The (001) surface plane of W3Mo6Se4S38 (space group C2) (against: water) was studied in HSE06, as a correction to r²SCAN+rVV10, where its IP (HSE06) equals 6.09 eV and its depth of the HSE06 conduction band minimum below the vacuum level equals 3.78 eV.
The (001) surface plane of Cs3CaSn2Br9 (space group Ima2) was studied in r²SCAN+rVV10, where its γ_surf equals 0.2 J/m^2.